With r2SCAN, we obtain for tetragonal ordered LuW0.5Mo0.5 (space group P4mm) (-1% biaxial strain parallel to (100)) an atomic volume of 21.2 Å³/atom.